First-principles data

ordered Mg0.5Hg0.5Te (I-42d), light: sun, lifetime: 1, gap: HSE06, bands: semilocal
functional: a photovoltaic cell's simulation (drift-diffusion, with HSE06's gap and AMSET on r2SCAN's bands)
solar-to-electric conversion efficiency: 18.3 %
Voc (solar illumination): 0.78 V
short-circuit current per unit incident power under solar illumination: 301 mA/W
FF (solar illumination): 78 %

ordered Ga0.8Al0.2As (I-4m2), light: sun, lifetime: 1, gap: HSE06, bands: semilocal
functional: a photovoltaic cell's simulation (drift-diffusion, with HSE06's gap and AMSET on r2SCAN's bands)
solar-to-electric conversion efficiency: 19.6 %
Voc (solar illumination): 0.88 V
short-circuit current per unit incident power under solar illumination: 278 mA/W
FF (solar illumination): 80 %

CdAlSbSe (Pmn21), light: sun, lifetime: 1, gap: HSE06, bands: semilocal
functional: a photovoltaic cell's simulation (drift-diffusion, with HSE06's gap and AMSET on r2SCAN's bands)
solar-to-electric conversion efficiency: 16.1 %
Voc (solar illumination): 0.73 V
short-circuit current per unit incident power under solar illumination: 291 mA/W
FF (solar illumination): 76 %

Ca3ScPS3 (P4/mmm), light: sun, lifetime: 1, gap: HSE06, bands: semilocal
functional: a photovoltaic cell's simulation (drift-diffusion, with HSE06's gap and AMSET on r2SCAN's bands)
solar-to-electric conversion efficiency: 5.4 %
Voc (solar illumination): 0.22 V
short-circuit current per unit incident power under solar illumination: 459 mA/W
FF (solar illumination): 54 %